DFT results

formula, space group, system, functional, remark, result, experiment
pyrite-type iridium oxide, -, -, PET-OMAD-S (machine-learned potential), without LO-TO splitting, highest optical phonon frequency at Γ 698 cm⁻¹, "IrO2 (rutile, P42/mnm): highest zone-centre phonon 752 cm⁻¹ (A1g, highest of Raman-active modes only, Raman scattering)"
LiCaAs, P4/nmm, -, BLYP, -, computed E_g 1.2 eV, -
SnPbGe4S2Te4, Cm, +1.5% biaxial strain in the (001) plane, HSE06, -, computed E_g 0.7 eV, -
Zr3RuCd2, P4/mmm, -, GGA-PBEsol, -, cell volume per atom 20 Å3/atom, -
Ta2AlC, R3m, -, r²SCAN, -, (ρλ)_ab 10.17 10⁻¹⁶ Ω m²; ρ_0λ along c 47.92 10⁻¹⁶ Ω m², -
Mg2Pb3S3Se2, R-3m, +1% biaxial strain in the (10-10) plane, r²SCAN, -, strain-induced change in total energy 1.541 meV/atom; mean in-plane stress σ_∥ (positive = tensile) 1.016 GPa, -
Ca4GeS5, I4, -, r²SCAN, -, hole effective mass m_h* harmonically averaged over directions 0.795 m0, -
Te2Se, P6_3mc, -, HSE06+D3(BJ), -, cell volume per atom 28 Å3/atom, -
Zr3S5Te, P3m1, at 3 GPa, LDA, -, computed E_g 0.0 eV, -
KLi2F3, Immm, "+1.6% biaxial strain in the (010) plane, other dimensions held", HSE06, -, computed E_g 9.2 eV, -
Nb4Rh4Sn3Sb, P-43m, -, HSE06, -, ΔE_f -0.7 eV per atom, -
CdSnS2, P4/mmm, -, rev-vdW-DF2, -, average DOS within approximately ±0.4 eV of the Fermi level 0.168 states/eV per atom, -
Co3Al2Si, P4/mmm, -, LDA+SOC, -, net spin moment 0.1 μB/atom, -
cuprous chromite, Cmcm, -, r²SCAN, -, net spin moment 0.0 μB/atom, -
CaLaNi, I4mm, -, BLYP, doubtful, mean Fermi velocity ⟨v_F⟩ 2.608 10⁵ m/s, -
gamma-molybdenum monocarbide, P-6m2, +1% biaxial strain in the (0001) plane, GGA-PBEsol, -, cell volume per atom 10 Å3/atom, -